{"compound": "bare W(110) surface", "system": "reaction MoF6 → MoF5* + F* at a full inhibitor layer of ethanol (bound by EtOH → C2H5O* + ½ H2; 6.7 per nm²), less one molecule per cell,, 1.48 nm² cell", "method": "optB88-vdW//r²SCAN+rVV10", "remark": "not checked against measurements; from a constrained structure, not a true saddle; the inhibitors move aside, over an unknown barrier; the reference layer relaxed to a lower form; the top may be a constrained point on the way into the layer", "ΔE‡ relative to the separated reactants [eV]": -0.70, "change in transition-state energy on inhibition, inhibited minus uninhibited, most favourable site on each surface [eV]": 2.00}
{"compound": "amorphous HfO2 with 6.7 OH per nm²", "system": "reaction O-H* + Si(nPr)Cl3 → O-Si(nPr)Cl2* + HCl (Si(nPr)Cl3 = trichloro(propyl)silane), 1.19 nm² cell, gas at 10 Pa", "method": "transition-state theory on ωB97M-V//r²SCAN+rVV10", "remark": "r2SCAN+rVV10 missed its lab check on sticking probabilities; a higher saddle may lie on the way; includes a rearrangement of the surface; one patch of a glass that a learned potential made; other bonds change too; the saddle may be that of another motion", "Arrhenius activation energy at 250 °C, relative to the adsorbed state [eV]": 0.38, "log10 k_fwd (k_fwd in s⁻¹, adsorbed reactant) at 250 °C": 9.6}
{"compound": "bare Cu(111) surface", "system": "reaction Ru(EtCp)2 → C14H17Ru* + H* (by C-H scission; Ru(EtCp)2 = bis(ethylcyclopentadienyl)ruthenium) at a full inhibitor layer of butanoic acid (bound by nPrCOOH → C4H7O2* + ½ H2; 6.1 per nm²), less one molecule per cell,, 1.48 nm² cell, gas at 10 Pa", "method": "transition-state theory on optB88-vdW//r²SCAN+rVV10", "remark": "not checked against measurements; an unconfirmed saddle; assumes that the H is carried off; the inhibitors move aside, over an unknown barrier; with estimated vibrations", "log10(r_net / s⁻¹) per site at 150 °C, competing reactions neglected": -18.4, "log10(r_net / s⁻¹) per site at 250 °C, competing reactions neglected": -15.0, "log10(r_net / s⁻¹) per site at 350 °C, competing reactions neglected": -12.6}
{"compound": "(101) face of α-cristobalite (SiO₂) bearing 4.9 single silanol groups per square nanometer", "system": "bis(ethylbenzene)molybdenum adsorbed, 1.63 nm² cell, gas at 10 Pa", "method": "transition-state theory on r²SCAN+rVV10", "remark": "not checked against measurements", "log10(equilibrium coverage) of the molecularly adsorbed species at 250 °C, as a fraction of sites and with reactions neglected": -5.3}